r2SCAN gives NaScTe2 (R-3m) an energy to give off solid Te of 2.57 eV per Te atom.